Calculated properties

According to transition-state theory with Eckart tunneling on ωB97M-V//ωB97X-D3(BJ), the gas-phase abstraction Rh(MeCp)(chd) + Cl → Rh(cyclo[C(CH2)CHCHCHCH])(chd) + HCl (chd: 1,3-cyclohexadiene) (remark: not checked against measurements; in ωB97M-V at 300 °C it's limited by collisions, so only an upper bound; a lower saddle may exist; overstated, as the saddle lies below the reactants; the pair may be trapped as a complex) has a log10 P_rxn (per collision, T = 100 °C, high-pressure limit) of 0.0, a log10 P_rxn (per collision, T = 200 °C, high-pressure limit) of 0.0, a log10 P_rxn (per collision, T = 300 °C, high-pressure limit) of -0.2 and a log10 P_rxn (per collision, T = 400 °C, high-pressure limit) of -0.5.

At the ωB97X-D3(BJ) level, the gas-phase ligand exchange Mo((CH3)3CN)2(N(CH3)2)2 + SiH(CH3)3 → MoH((CH3)3CN)2(N(CH3)2) + Si(CH3)3(N(CH3)2) shows a length of the reacting Mo–N bond in the first reactant of 1.96 Å, a MBO of the reacting Mo–N bond in reactant 1 of 0.81, a first reactant's Hirshfeld charge on molybdenum of 0.76 e, a second reactant's reacting Si–H bond length of 1.49 Å, a BO_Mayer(Si–H) of the reacting bond in reactant 2 of 0.94 and a Hirshfeld (stockholder) charge of silicon in the second reactant of 0.36 e.

At the r2SCAN meta-GGA level, Si-site Nb impurity at the basal 90° Shockley partial dislocation with C core in SiC [P6₃mc, no. 186] (4H polytype, Burgers vector 1/3⟨1-100⟩, line along ⟨11-20⟩, glide plane (0001), core structure: glide set, with the single-period reconstruction, one defect per 12.3 Å of line) (remark: not checked against measurements) shows a charge transition level ε(+1/0) at the dislocation core, relative to the bulk VBM of 0.96 eV, a charge transition level ε(0/-1) at the dislocation core, relative to the bulk VBM of 1.27 eV, a (+1/0) transition level above the bulk valence band maximum for the defect in bulk material of 1.78 eV and a (0/-1) transition level above the bulk valence band maximum for the defect in bulk material of 2.43 eV.

At the harmonic transition-state theory on r2SCAN+rVV10//rev-vdW-DF2 level, Zr–CH₃C(CH₂)CH₃ bond cleavage in Zr(CH₃C(CH₂)CH₃)F₃* to ZrF₃* + CH₃C(CH₂)CH₃* on the Al-terminated (110) surface of D023-ZrAl₃ (remark: the same calculation in rev-vdW-DF2 missed its lab check on barriers) shows a lg(k_fwd/s⁻¹) at 200 °C of -2.6, a lg(k_fwd/s⁻¹) at 300 °C of 0.2, a lg(k_fwd/s⁻¹) at 400 °C of 2.1 and a common logarithm of the rate constant of the back reaction in s⁻¹ per site, at 300 °C and unit coverages of 6.3.

At the TASK on r2SCAN geometries level, Zn-doped SiGe (F-43m, 6.25% of Si sites substituted, 1.5×10²¹ cm⁻³) (neutral dopants arranged periodically in an ordered alloy, fixed undoped r2SCAN cell, without spin-orbit interaction) (remark: not checked against measurements) shows an E_F depth below E_V (undoped host in the RBA, same hole density p) of 0.744 eV and a Fermi-level DOS of the undoped crystal in the rigid-band approximation (RBA) at the same hole density p of 7e+21 per eV per cm³.

At the r2SCAN meta-GGA level, an O atom (bonded to 4 In; to 2 In and 1 Zn without the defect; 2.67 Å from the defect) at interstitial H (charge -1; as a hydroxyl; nearest metals Zn at 2.4 Å, In at 2.6 Å, In at 2.7 Å, In at 3.0 Å and In at 3.3 Å) in amorphous In-Ga-Zn-O (In:Ga:Zn = 4:1:1) (remark: not checked against measurements; a learned potential made the glass; metals trap two of the electrons, and in HSE06 such forms are almost never as stable as charge +1; includes a lasting rearrangement of the glass; without the cell's charged background, about 0.2 eV higher per unit of positive charge; with the core hole its sign may differ) shows an initial-state contribution to the O 1s binding energy shift from the average over O atoms in the defect-free film of -0.24 eV and an initial-state ΔBE(O 1s) vs. the same atom without the defect of 0.14 eV.

At the RPBE//rev-vdW-DF2 level, the reaction MoO2(acac)2* → MoO2(CH3C(O)CC(CH3)O)(acac)* + H* on Mo(110) precovered with 5.7 CH3 per nm² (1.75 nm² cell, acac: acetylacetonate) shows a reaction barrier measured from the adsorbed reactant of 0.74 eV, an apparent activation energy relative to the gas-phase reactant of 0.59 eV and a transition-state destabilization relative to the clean surface, both energies referenced to the gas (positive = less stable) of 2.63 eV.

At the r2SCAN meta-GGA level, Rh at an interstitial site in sapphire (Al₂O₃) (most stable geometry for each charge state) (remark: the supercell may bias an open shell's anisotropy; not checked against measurements) shows a lowest principal value of the defect elastic dipole, q = +2, Fermi energy at the valence-band maximum (expansion positive) of 16.2 eV, an elastic dipole tensor, middle principal component, q = +2, E_F at VBM, positive if the defect expands the lattice of 19.9 eV and a largest elastic dipole eigenvalue at charge +2, Fermi energy at the valence-band maximum (positive if the lattice expands) of 44.4 eV.

At the HSE06 on r2SCAN geometries level, an O atom (bonded to 3 In and 1 Zn; 3.19 Å from the defect) at an O vacancy (charge 0; the missing O was bonded to 2 In and 1 Zn; nearest metals In at 1.7 Å, In at 1.9 Å, Zn at 2.0 Å, Zn at 2.9 Å and Ga at 3.6 Å) in amorphous In-Ga-Zn-O (In:Ga:Zn = 2:1:2) (remark: such values missed their lab check; a learned potential made the glass) shows a ¹⁷O quadrupolar coupling constant C_Q of 2.18 MHz.

At the HISS level, an O vacancy near the interface of amorphous HfO2 on amorphous InGaZn4O7 (0.2 Å into the amorphous HfO2 from interface 1, total charge +2, reaction: H in the O vacancy + H on a nearby anion → the vacancy + H2) (remark: one path at one site in one model; the vacancy has moved by the end; may include a change elsewhere in the stack; not checked against measurements) shows an E_TS − E_FS of 1.40 eV and a ΔE = E_final − E_initial of -0.26 eV.

According to PBEsol on HSE06 geometries, a complex of a Ga vacancy and a Si dopant on a Ga site in zinc-blende GaP [F-43m, no. 216] (charge 0, spin 1, about Cs symmetry, nucleus: P with 4 Ga at 2.36 to 2.38 Å, 3.85 Å from the atom with the most spin, mean of 2 alike) (remark: the isotropic part lacks core polarization; in a test radical the isotropic part was over 25% off the all-electron value) has an isotropic ³¹P hyperfine coupling constant of 16.0 MHz and an anisotropic part of the ³¹P hyperfine tensor, (A∥ − a_iso)/2 of 9.27 MHz.

At the HSE06 hybrid DFT level, a Nb dopant on a Si site in beta-Si₃N₄ (charge -1, spin 1, about Cs symmetry, nucleus: Si with 4 N at 1.69 to 1.75 Å, 3.34 Å from the atom with the most spin, mean of 2 alike) shows a local spin population from Voronoi analysis of 0.010 electrons, a PAW-sphere s spin population of the atom of 0.004 electrons, a p-projected spin magnetization within the atom's PAW sphere of 0.004 electrons and a N_d↑ − N_d↓ in the atom's PAW sphere of 0.002 electrons.